At the r2SCAN meta-GGA level, LaO(OH) (P2₁/m, No. 11) shows a r²SCAN bandgap excluding SOC of 4.40 eV.
According to r2SCAN meta-GGA, Sn₃Se₂I₂ (C2/m, No. 12) has a r²SCAN bandgap excluding SOC of 0.71 eV.
According to r2SCAN meta-GGA, K₂CaYbP₂ (P-4m2, No. 115) has a r²SCAN bandgap excluding SOC of 0.33 eV.
According to r2SCAN meta-GGA, C₂H₂O₄·2H₂O (P2₁/c, No. 14) has a r²SCAN bandgap excluding SOC of 4.08 eV.
According to r2SCAN meta-GGA, Tl₂PtTe₃O₁₂ (R-3m, No. 166) has a r²SCAN bandgap excluding SOC of 1.87 eV.
At the r2SCAN meta-GGA level, KScW₂O₈ (C2/c, No. 15) shows a r²SCAN bandgap excluding SOC of 3.65 eV.
Experimentally, ZnO (phase not stated) has a band gap of 3.44 eV (direct, extrapolated to 0 K). At the r2SCAN meta-GGA level, h-BN-type ZnO shows a r²SCAN bandgap excluding SOC of 1.49 eV.
According to r2SCAN meta-GGA, Ba2YAuO6 (Fm-3m) has a r²SCAN bandgap excluding SOC of 2.14 eV.